Crystal; Functional; Remark; Forward barrier Ea,fwd, referenced to the adsorbed reactant [eV]
surface reaction SiICH3* → CH3* + SiI* on the Si termination of TiSi(210) indexed with b < c < a; r2SCAN+rVV10//rev-vdW-DF2; the same calculation in rev-vdW-DF2 missed its lab check; 1.36